With transition-state theory on rev-vdW-DF2//r²SCAN+rVV10, we obtain for the etch step *MoO2 + *Cl → MoO2Cl(g) (the Mo is an adatom, and takes Cl from the terrace) on Mo(110) at a terrace loading of 3.6 Cl/nm² (simulation cell with a 1.12 nm² cross-section parallel to the surface) (remark: not checked against measurements; a higher saddle may lie on the way; the products lie above the transition state) a log10 of the rate constant for crossing the barrier (in s⁻¹) at 25 °C of 2.9, a log10 of the rate constant for crossing the barrier (in s⁻¹) at 250 °C of 7.1 and a log10 of the rate constant for crossing the barrier (in s⁻¹) at 600 °C of 9.4. Calculations on a Xe atom (no bond to the surface) of reacted XeF2 (split into Xe (with no bond to the surface) and 2 × F (on Si)) on dimerized Si(100) (2×1) with a monolayer of H, one on each dimer atom (adsorbate coverage of 0.85 per nm²) with r²SCAN ΔSCF on r²SCAN+rVV10 geometries (remark: its lab check passed, but had no case like this; other products may be lower) yield a BE(Xe 3d5/2) relative to E_vac of the surface prior to adsorption (single-line experimental calibration) of 675.15 eV. Calculations on the gas-phase ligand-exchange reaction SiCl₄ + SiH₂I₂ → SiCl₃I + SiH₂ClI with ωB97X-D3(BJ) yield a r_Si–I (new bond in product 1) of 2.39 Å, a Si–I Mayer bond order in the first product (new bond) of 1.24, a partial atomic charge (Hirshfeld) on Si in product 1 of 0.29 e, a r(Si–Cl) for the bond formed in the second product of 2.04 Å, a Mayer bond order (MBO) of the newly formed Si–Cl bond in the second product of 1.18 and a Hirshfeld (stockholder) charge on the second product's Si atom of 0.30 e. Calculations on free-standing wz-AlN(0001) (bulk space group P6_3mc, thickness of 6 cation layers) (2×2 slab, positive and negative faces covered with NH₂⁻ and H⁺, respectively, at 4 per 33 Å² each) with PBEsol on r²SCAN+rVV10 geometries (remark: not checked against measurements; unsure, as the film's gap is nearly or fully closed in r2SCAN+rVV10; sensitive to the arrangement of H) yield a vacuum level on the side the polarization points toward minus that on the opposite side of 2.42 eV. With r²SCAN ΔSCF, we obtain for a substitutional Ti atom (TiC) in cubic diamond (carbon) (charge 0, atom: C with 3 C at 1.53 Å and 1 Ti at 2.06 Å, 2.1 Å from the defect) (remark: such values missed their lab check) a C 1s BE shift vs. pristine crystal of -2.02 eV, an initial-state C 1s binding-energy shift with respect to the pristine crystal of -1.80 eV and a final-state contribution to the C 1s core-level shift relative to the perfect crystal of -0.22 eV. With r²SCAN+rVV10, we obtain for the reaction SiHCl3(g) → SiCl3* + H* (dissociative adsorption; SiCl3 goes to the Si atom and H to the Ge atom) at the two atoms of one dimer (bare Si and bare Ge) on Si(001)-(2×1) with all other surface sites capped by H (cell cross-section 2.36 nm² parallel to the surface) (remark: not checked against measurements) an adsorption energy before reaction, E(adsorbed) − E(separated) of -0.39 eV and a product energy referenced to the separated reactants of -2.19 eV. Calculations on the reaction O-[C5H13O2Si]* + Ru(EtCp)2 → O-Ru(EtCp)* + [C5H13O2Si]EtCp (Ru(EtCp)2 = bis(ethylcyclopentadienyl)ruthenium) at a full inhibitor layer of trimethoxy(propyl)silane (bound by Si(nPr)(OMe)3 + H* → SiC5H13O2* + CH4O; 2.8 per nm²) on amorphous SiO₂ with 4.1 OH/nm² (cell footprint 1.45 nm²) with r²SCAN+rVV10 (remark: not checked against measurements; from a constrained structure, not a true saddle; one patch of a glass that a learned potential made; the slab has a lower form) yield an E_TS relative to the separated reactants of 5.04 eV and an activation barrier from the adsorbed state of 5.70 eV. With ωB97M-V//ωB97X-D3(BJ), we obtain for gaseous TiCl(OH)3 (name: chlorotrihydroxotitanium) a Ti 3d weight in the excess-electron MO of the relaxed anion of 78 %, a Cl 3p weight in the excess-electron MO of the relaxed anion of 5 %, a residual weight of the relaxed anion's extra-electron orbital after projecting out the occupied free-atom shells of 9 % and an RMS radius of the excess-electron orbital in the relaxed anion of 1.2 Å.